Simulation summary

As measured, Nb2Al (P42/mnm) has a band gap of 0 eV (a metal, no gap). We ran r²SCAN on Nb₂Al [P4₂/mnm, #136] and found that its computed band gap is 0.00 eV.

When SmCoAsO [P4/nmm, #129] is calculated with r²SCAN, the shear modulus is 56 GPa and the Young's modulus is 142 GPa.

We ran r²SCAN on Sc₂FeC₂ [C2/m, #12] and found that its largest atomic moment is 2.01 μB, its magnetisation is 0.00 T, its size of the spin polarisation at Fermi level is 0.00 % and its lead of parallel spins over the best other order is -166 meV per magnetic atom.

We ran HSE06 on dicalcium manganate [Cmce, #64] and found that its computed least direct gap is 2.78 eV.

When a (101̄4) slab of rhombohedral molybdenum diboride is calculated with r²SCAN, the adsorption energy of H2O by r2SCAN is -0.65 eV, the adsorption energy of NH3 by r2SCAN is -0.99 eV and the adsorption energy of H2O less that of NH3 by r2SCAN is 0.345 eV.

We ran RPBE on a (310) slab of Dy₃U₂Ru₄ [C2/m, #12] and found that its adsorption energy of H by RPBE is -0.69 eV, its adsorption energy of CO by RPBE is -1.594 eV and its adsorption energy of H less that of CO by RPBE is 0.91 eV.

We ran r²SCAN on the (1-10) surface of Ba8CrRh7F40 [P-1] (remark: may be polar) and found that its surface energy is 0.61 J/m².

We ran r²SCAN on CuNi₇S₁₆ [R3̄, #148] and found that its shear modulus is 66 GPa and its Young's modulus is 160 GPa.

We ran GGA-PBEsol on a (100) slab of NbGe [P2₁3, #198] and found that its surface energy is 1.93 J/m².

We ran HSE06+D3 on TmOBr [P4/nmm, #129] (remark: 4f levels left out) and found that its computed least direct gap is 5.50 eV and its computed band gap with spin-orbit coupling is 5.36 eV.

When a (101̄1) slab of Mn₃CoSi₄ [R3, #146] is calculated with r²SCAN, the adsorption energy of H by r2SCAN is -0.25 eV, the adsorption energy of S by r2SCAN is -1.45 eV and the adsorption energy of H less that of S by r2SCAN is 1.21 eV.

When Ba₂Y(BO₃)₂Cl [P2₁/m, #11] is calculated with r²SCAN, the depth of the self-trapped electron's level is 1.44 eV and the electron self-trapping energy is 0.43 eV.

When a (114) slab of Er₄Cu₅P₇ [I4̄2m, #121] is calculated with r²SCAN, the surface energy is 1.05 J/m².

We ran r²SCAN on a (0001) slab of V₄W₃Al [R3m, #160] and found that its adsorption energy of whole H2O in r2SCAN is -0.87 eV.

We ran evGW0 from r2SCAN on BiGeTe₃ [R3̄, #148] and found that its least direct gap by evGW0 is 0.67 eV.

When Sc₂Co₃Ge₅ [Cmc2₁, #36] is calculated with r²SCAN, the volume is 14.8 Å³ per atom.

When Ca₅Ga₂As₆ [Pbam, #55] is calculated with r2SCAN+rVV10, the elongation of the equilibrium shape is 1.091, the flatness of the equilibrium shape is 1.1, the share of the equilibrium shape on its main form of face is 36 %, the mean surface energy of the equilibrium shape is 0.94 J/m², the formation energy of a 5 nm particle is -0.962 eV per atom and the sphericity of the equilibrium shape is 0.93.

We ran HSE06 on the V_O (q = 0) defect in Sr₃Ga₄O₉ [P1̄, #2] and found that its change of the net moment by a vacancy is 0.00 μB.

When Nb₄NiGa [P4/mcc, #124] is calculated with r²SCAN, the density is 8.46 g/cm³, the energy above competing phases is 28 meV/atom, the cohesive energy is 5.76 eV/atom and the states at Fermi level is 0.76 per eV per atom.

When Co₄AlGe₃ [R3, #146] is calculated with r²SCAN, the volume is 12.1 Å³ per atom.

When Mg8Ge8As12P3N [C2] is calculated with r2SCANh, the computed band gap with spin-orbit coupling is 1.58 eV, the density is 4.04 g/cm³ and the energy above competing phases is 65 meV/atom.

We ran r2SCAN, against HSE06's band edges on the Znᵢ defect in Cu₂CdGeTe₂S₂ [C2, #5] and found that its defect's donor level, below the conduction-band bottom is 0.58 eV and its defect's deepest level, from the nearer band edge is 0.46 eV.

When Er2Sn2O7 [Fd-3m] is calculated with r²SCAN (remark: 4f moments left out), the net magnetic moment is 0.00 μB per atom.

When Bi8Se3 [R-3m] is calculated with r2SCAN+rVV10, the volume is 32.5 Å³ per atom.